Calculated properties

## isolated Ni adatom on Rh(111) under 3% biaxial tensile strain
transition-state theory on PBEsol results
remark: not checked against measurements
single-path hopping rate in the most favourable direction at 25 °C: 6.7e+08 s⁻¹
single-path hopping rate in the most favourable direction at 100 °C: 3.7e+09 s⁻¹
single-path hopping rate in the most favourable direction at 250 °C: 2.7e+10 s⁻¹
single-path hopping rate in the most favourable direction at 400 °C: 7.9e+10 s⁻¹

## single nickel adatom on titanium (0001) subjected to 3% in-plane biaxial compression
transition-state theory on RPBE with PBEsol's prefactor results
remark: not checked against measurements; probably depends on the cell's size; the clean slab's structure differs between functionals
single-path hopping rate in the most favourable direction at 25 °C: 6.8e+09 s⁻¹
single-path hopping rate in the most favourable direction at 100 °C: 2.3e+10 s⁻¹
single-path hopping rate in the most favourable direction at 250 °C: 8.8e+10 s⁻¹

## isolated Ga adatom on Pt(111)
transition-state theory on PBEsol with r2SCAN+rVV10's prefactor results
remark: the same calculation in r2SCAN+rVV10 missed its lab check on barriers; only a scale, as the barrier is under 3 kT
single-path hopping rate in the most favourable direction at 400 °C: 1.4e+11 s⁻¹

## isolated Au adatom on Al(111) under 3% biaxial tensile strain
transition-state theory on RPBE with r2SCAN+rVV10's prefactor results
remark: not checked against measurements
single-path hopping rate in the most favourable direction at 25 °C: 2.1e+10 s⁻¹
single-path hopping rate in the most favourable direction at 100 °C: 5e+10 s⁻¹

## a single Ge adatom on bare α-quartz SiO2(0001), closed by siloxane bridges
transition-state theory on HSE06//r2SCAN+rVV10 with r2SCAN+rVV10's prefactor results
remark: the same calculation in r2SCAN+rVV10 missed its lab check on barriers
single-path hopping rate in the most favourable direction at 25 °C: 3.9e+10 s⁻¹
single-path hopping rate in the most favourable direction at 100 °C: 9e+10 s⁻¹

## isolated Cr adatom on Pd(100)
transition-state theory on PBEsol results
remark: the same calculation in r2SCAN+rVV10 missed its lab check on barriers
single-path hopping rate in the most favourable direction at 25 °C: 0.0051 s⁻¹
single-path hopping rate in the most favourable direction at 100 °C: 5.1 s⁻¹
single-path hopping rate in the most favourable direction at 250 °C: 13000 s⁻¹
single-path hopping rate in the most favourable direction at 400 °C: 1.1e+06 s⁻¹

## Ga/graphene (single adatom)
transition-state theory on PBEsol with r2SCAN+rVV10's prefactor results
remark: the same calculation in r2SCAN+rVV10 missed its lab check on barriers; only a scale, as the barrier is under 3 kT
single-path hopping rate in the most favourable direction at 400 °C: 1.5e+11 s⁻¹

## isolated W adatom on monolayer WS2 under 1.5% biaxial tensile strain
transition-state theory on rev-vdW-DF2 with r2SCAN+rVV10's prefactor results
remark: the same calculation in r2SCAN+rVV10 missed its lab check on barriers; a closer site of lower spin may have been missed; the adatom is metastable, as it's lower once it enters or rearranges the surface
single-path hopping rate in the most favourable direction at 25 °C: 30000 s⁻¹
single-path hopping rate in the most favourable direction at 100 °C: 1.4e+06 s⁻¹
single-path hopping rate in the most favourable direction at 250 °C: 1.1e+08 s⁻¹
single-path hopping rate in the most favourable direction at 400 °C: 1.2e+09 s⁻¹